DFT results

crystal, system, functional, remark, result
the reaction cyclo[CH2CH2CH2CHCHCH]* → chd* + H* on Si-terminated Mo5Si3(110), "chd: 1,3-cyclohexadiene", rev-vdW-DF2, this method missed its lab check, "ETS − EIS, with the adsorbed reactant as initial state 0.60 eV"
reaction Rh(C2H4)2(Cp)* → Rh(C2H4)(Cp)* + C2H4* on Rh(111) precovered with 5.1 H per nm², cell cross-section 1.57 nm^2, r2SCAN+rVV10//rev-vdW-DF2, "the same calculation in rev-vdW-DF2 missed its lab check on clean surfaces' barriers; a lower path, on which other bonds change too, may exist; only an estimate, as no saddle converged; the slab's lower magnetic state isn't used", "ETS − EIS, with the adsorbed reactant as initial state 1.33 eV; transition-state energy relative to that on the clean surface, both referenced to the gas phase -0.22 eV"
breakdown of CCHCHCCCH₂CH₂CO already adsorbed on ruthenium (0001) into CCH₂CH₂CO* and CCHCHC*, -, RPBE//rev-vdW-DF2, -, "ETS − EIS, with the adsorbed reactant as initial state 0.56 eV"
surface reaction SiClN(C(CH₃)(NCH(CH₃)₂))(CH(CH₃)₂)(ads) → iPr-amd(ads) + SiCl(ads) on the Ni/Si termination of NiSi(111), "iPr-amd: N,N'-diisopropylacetamidinate", rev-vdW-DF2, this method missed its lab check; the surface itself rearranges, "ETS − EIS, with the adsorbed reactant as initial state 0.89 eV"
reaction Al(Me-amd)(CH3)* → Al(CH3)* + Me-amd* on Al-terminated θ-CuAl2(001), "Me-amd: N,N'-dimethylacetamidinate", RPBE//rev-vdW-DF2, -, "ETS − EIS, with the adsorbed reactant as initial state 0.29 eV"
reaction W((CH3)3CN)2(CH3NCH2)(N(CH3)2)* → W((CH3)3CN)2(N(CH3)2)* + CH3NCH2* on Si-terminated tetragonal WSi2(112), -, r2SCAN+rVV10//rev-vdW-DF2, "the same calculation in rev-vdW-DF2 missed its lab check; the barrier may be too low, as DFT didn't follow the whole path", "ETS − EIS, with the adsorbed reactant as initial state 0.54 eV"
splitting of COOH* into CO* + OH* on the mixed cobalt/silicon-terminated CoSi₂(110) surface, -, optB88-vdW//rev-vdW-DF2, the same calculation in rev-vdW-DF2 missed its lab check; the saddle is mainly another motion than the bond's breaking, "ETS − EIS, with the adsorbed reactant as initial state 0.78 eV"
SiO* → O* + Si* on Al/Ni-terminated NiAl(110), -, rev-vdW-DF2, this method missed its lab check, "ETS − EIS, with the adsorbed reactant as initial state 0.55 eV; ETS − E(gas-phase reactant) -1.69 eV"